{"formula": "triclinic Mg₂VWO₆", "sg": "P1, No. 1", "xc": "r²SCAN+U and HSE06", "remark": "signs depend on the cell's orientation", "piezoelectric stress coefficient (e31) [C/m²]": 0.51, "piezoelectric stress coefficient (e32) [C/m²]": 0.17, "piezoelectric stress coefficient (e33) [C/m²]": -0.45, "piezoelectric stress coefficient (e34) [C/m²]": -0.31, "piezoelectric stress coefficient (e35) [C/m²]": -0.25, "piezoelectric stress coefficient (e36) [C/m²]": 0.16}
{"formula": "monoclinic Au₂Ga₂Se₃S", "sg": "C2, No. 5", "case": "absolute temperature 600 K", "xc": "r2SCAN meta-GGA", "cubic forces at classical thermal displacements percent of harmonic": 30, "four phonon percent of heat carrying phonons scattering": 25, "tunnelling percent of conductivity": 25}
{"formula": "cubic CuAlCr₄S₈", "sg": "F4̄3m, No. 216", "xc": "r²SCAN and HSE06", "static dielectric constant": 10.1}
{"formula": "monoclinic Re₂SbO₆", "sg": "C2/c, No. 15", "xc": "r²SCAN+SOC", "remark": "The undoped crystal's own electrons and holes change the coefficient by 10 μV/K or more up to 10²¹ per cm³ at 300 K, up to 10²¹ at 600 K and up to 10²¹ at 900 K, and the second set's often at heavier doping and lower temperature too. Those values, of which some even have their sign reversed, hang on the overlap, and on giving electrons and holes the same relaxation time. r2SCAN can close a real gap. HSE06 gives these bands no gap", "undoped Seebeck coefficient (300 K) [μV/K]": -9, "undoped Seebeck coefficient (600 K) [μV/K]": -14, "undoped Seebeck coefficient (900 K) [μV/K]": -14}
{"formula": "monoclinic KNaTiO₃", "sg": "C2/c, No. 15", "xc": "r2SCAN meta-GGA", "highest polar longitudinal frequency [cm-1]": 866}
{"formula": "monoclinic CrAsSe₄", "sg": "C2/m, No. 12", "case": "absolute temperature 600 K", "xc": "r²SCAN+rVV10", "cubic forces at classical thermal displacements percent of harmonic": 28, "four phonon percent of heat carrying phonons scattering": 10, "tunnelling percent of conductivity": 4}
{"formula": "monoclinic CsLiF₂", "sg": "C2/c, No. 15", "xc": "r2SCAN meta-GGA", "computed band gap [eV]": 7.40}
{"formula": "trigonal C₇H₃N₂NaO₆", "sg": "P3₁21, No. 152", "xc": "r²SCAN+rVV10", "rms displacement along one axis at 298 K (Na) [Å]": 0.129, "rms displacement along one axis at 298 K (C) [Å]": 0.132, "rms displacement along one axis at 298 K (O) [Å]": 0.192, "rms displacement along one axis at 298 K (N) [Å]": 0.164, "rms displacement along one axis at 298 K (H) [Å]": 0.204}
{"formula": "orthorhombic Ti₅Ge₄", "sg": "Pnma, No. 62", "case": "absolute temperature 300 K", "xc": "r2SCAN meta-GGA", "frequency below which heat is carried (50%) [cm-1]": 69, "frequency below which heat is carried (90%) [cm-1]": 155}
{"formula": "tetragonal LaHO", "sg": "P4/nmm, No. 129", "case": "absolute temperature 600 K", "xc": "r2SCAN meta-GGA", "median free path (heat carriers) [nm]": 51, "median speed (heat carriers) [km/s]": 2.9, "median lifetime (heat carriers) [ps]": 13}
{"formula": "monoclinic Sn₃TeSeS", "sg": "P2₁/m, No. 11", "xc": "HSE06+SOC", "undoped conductivity over relaxation time (best conducting, 300 K) [×10¹⁸ per Ω m s]": 7.8e-05, "undoped conductivity over relaxation time (best conducting, 600 K) [×10¹⁸ per Ω m s]": 0.037, "undoped conductivity over relaxation time (best conducting, 900 K) [×10¹⁸ per Ω m s]": 0.36, "undoped conductivity over relaxation time (second, 300 K) [×10¹⁸ per Ω m s]": 5.9e-05, "undoped conductivity over relaxation time (second, 600 K) [×10¹⁸ per Ω m s]": 0.030, "undoped conductivity over relaxation time (second, 900 K) [×10¹⁸ per Ω m s]": 0.30}
{"formula": "triclinic FeP₂TeO₈", "sg": "P1̄, No. 2", "xc": "r²SCAN+U and HSE06", "electronic permittivity": 2.97, "ionic permittivity": 5.64, "refractive index": 1.72, "birefringence": 0.130, "reflectance below the gap": 0.071, "electronic polarisability [Å³ per formula unit]": 16.0}
{"formula": "SrYAgSe3", "sg": "P21/m", "case": "at 300 K", "xc": "r²SCAN+rVV10", "lattice thermal conductivity [W/(m K)]": 1.4, "isotopically pure lattice thermal conductivity [W/(m K)]": 1.5, "lattice thermal conductivity in 100 nm grains [W/(m K)]": 1.1, "lattice thermal diffusivity [mm²/s]": 0.94, "isochoric heat capacity [MJ/(m³ K)]": 1.54, "heat capacity weighted anharmonic linewidth percent of frequency": 3.0}
{"formula": "hcp Al", "sg": "P6₃/mmc, No. 194", "xc": "r2SCAN meta-GGA", "strongest Raman line [cm-1]": 161}
{"formula": "monoclinic Ba₂TiO₄", "sg": "P2₁/c, No. 14", "case": "holes", "xc": "HSE06+SOC", "Seebeck coefficient at 900 K (doping 1e+18 per cm³) [μV/K]": 772, "Seebeck coefficient at 900 K (doping 1e+19 per cm³) [μV/K]": 574, "Seebeck coefficient at 900 K (doping 1e+20 per cm³) [μV/K]": 376, "Seebeck coefficient at 900 K (doping 1e+21 per cm³) [μV/K]": 184}
{"formula": "orthorhombic BiAlO₃", "sg": "Pcca, No. 54", "case": "electrons", "xc": "HSE06+SOC", "Seebeck coefficient at 900 K (doping 1e+18 per cm³) [μV/K]": -528, "Seebeck coefficient at 900 K (doping 1e+19 per cm³) [μV/K]": -331, "Seebeck coefficient at 900 K (doping 1e+20 per cm³) [μV/K]": -152}